{"formula": "MgHgZn2Te4", "sg": "#121", "xc": "evGW0@r2SCAN", "computed energy gap [eV]": 2.08}
{"formula": "CoPt", "case": "(001)-oriented film, approximately 7 Å thick", "xc": "HSE06", "near-Fermi-level density of states (DOS, window half-width ≈ 0.2 eV) [states/eV per atom]": 0.334, "spin polarization ratio near the Fermi energy [%]": -24.07, "maximum local spin moment [Bohr magnetons]": 2.259}
{"formula": "NaTmS2O8", "sg": "#11", "case": "(010) face, 10.3 Å slab", "xc": "HSE06", "magnetic moment per atom [Bohr magnetons per atom]": 0.17}
{"formula": "Nb5AlSn2", "sg": "#15", "xc": "r2SCAN+SOC", "remark": "doubtful: the cells may differ in a second way, such as a distortion that only some of them made, so their differences needn't come from the stated change", "near-Fermi-level density of states (DOS, window half-width ≈ 0.4 eV) [states/eV per atom]": 0.581}
{"formula": "ordered In0.4Al0.6N", "sg": "#119", "case": "neutral interstitial O atom, 50-site supercell", "xc": "HSE06", "computed widest gap in the density of states around E_F [eV]": 2.659, "computed gap between the highest occupied and lowest unoccupied levels [eV]": 2.659}
{"formula": "LaAuS2", "sg": "R-3m", "case": "(10-10) surface, 7.7 Å film", "xc": "PBEsol", "electron affinity [eV]": 4.37}
{"formula": "LaY2Lu3O9", "sg": "#8", "case": "neutral missing O atom (next to 2 La and 2 Lu), 30-site supercell", "xc": "HSE06", "computed widest gap in the density of states around E_F [eV]": 3.454, "computed gap between the highest occupied and lowest unoccupied levels [eV]": 1.320}
{"formula": "Al5P2As2Sb", "sg": "#8", "case": "Zn-on-Al substitution (next to 1 As and 3 P), 1 of 15 replaced", "xc": "LDA", "computed widest gap in the density of states around E_F [eV]": 0.441, "computed gap between the highest occupied and lowest unoccupied levels [eV]": 0.000}
{"formula": "Cs2MnF2Cl4", "sg": "#139", "case": "(100) face, 3.4 Å slab", "xc": "PET-OMat-S (machine-learned potential)", "specific surface energy [J/m^2]": 0.11}
{"formula": "Ti3NiS6", "sg": "#163", "xc": "SOGGA11", "near-Fermi-level density of states (DOS, window half-width ≈ 0.4 eV) [states/eV per atom]": 0.483}
{"formula": "Hf5BN4", "sg": "#87", "case": "O-on-N substitution, 1 of 12 replaced", "xc": "PBEsol", "near-Fermi-level density of states (DOS, window half-width ≈ 0.4 eV) [states/eV per atom]": 0.256}
{"formula": "double perovskite MgLa2GeO6", "case": "C-on-O substitution, 16.7% C doping", "xc": "HSE06", "computed widest gap in the density of states around E_F [eV]": 1.060, "computed gap between the highest occupied and lowest unoccupied levels [eV]": 1.007, "cell spin magnetic moment [Bohr magnetons]": 2}
{"formula": "Pd13Si2", "sg": "#2", "case": "Ge-on-Si substitution, 1 of 4 replaced", "xc": "HSE06", "substitution energy [eV]": 0.62}
{"formula": "TiAuAl", "sg": "#63", "xc": "PBEsol", "remark": "doubtful: the average over energy may be far from the value at the Fermi level itself, and can even change the other way", "near-Fermi-level density of states (DOS, window half-width ≈ 0.4 eV) [states/eV per atom]": 0.837}
{"formula": "MoTlOI4", "sg": "#5", "case": "2D sheet, N = 2 layers", "xc": "TASK", "remark": "not the ground state", "E_vac − E_VBM [eV]": 5.75}
{"formula": "RbMgRhCl6", "sg": "P312", "case": "(11-20) surface, 6.2 Å film", "xc": "PBEsol", "electron affinity [eV]": 5.78}
{"formula": "CaGeO3", "sg": "R-3", "case": "neutral Ge vacancy, 40-atom cell", "xc": "LAK", "cell spin magnetic moment [Bohr magnetons]": 4, "maximum local spin moment [Bohr magnetons]": 0.593}
{"formula": "Li3AlCu12", "sg": "Im-3m", "xc": "SevenNet-l3i5 (machine-learned potential)", "G_H [GPa]": 33.20, "modulus of elasticity (Hill average) [GPa]": 90.10, "highest zone-center phonon frequency of the computed cell [cm^-1]": 445.5, "E_mix (ref. LiCu3 and AlCu3, both Pm-3m) [meV/atom]": -1.146, "ν_VRH": 0.357, "longitudinal acoustic velocity (polycrystalline average) [km/s]": 4.634}
{"formula": "EuGaGe", "sg": "P63/mmc", "case": "neutral Ga vacancy, 36-atom cell", "xc": "PBEsol", "spin polarization ratio near the Fermi energy [%]": 87.70, "cell spin magnetic moment [Bohr magnetons]": 82.89, "maximum local spin moment [Bohr magnetons]": 6.764}
{"formula": "NiTaO4", "sg": "#109", "case": "(110) face, 4.6 Å slab", "xc": "N12-SX", "maximum local spin moment [Bohr magnetons]": 0.888}
{"formula": "ScTaO4", "sg": "#31", "case": "(100) face, 7.8 Å slab", "xc": "sX-LDA", "electron affinity [eV]": 2.94}
{"formula": "Hf2TiCrC4", "sg": "#12", "case": "(010) face, 6.3 Å slab", "xc": "PBEsol", "magnetic moment per atom [Bohr magnetons per atom]": 0.00}
{"formula": "CoGa4Al", "sg": "#140", "case": "neutral antisite Al on the Ga sublattice, 24-site supercell", "xc": "r2SCAN", "mean outward relaxation of the nearest neighbours around the defect [angstrom]": -0.003, "maximum host-atom displacement Δr_max [angstrom]": 0.033}
{"formula": "Na2ZrTeO6", "sg": "#148", "case": "In-on-Zr substitution, 1 of 4 replaced", "xc": "r2SCAN", "cell spin magnetic moment [Bohr magnetons]": 0.996, "maximum local spin moment [Bohr magnetons]": 0.072}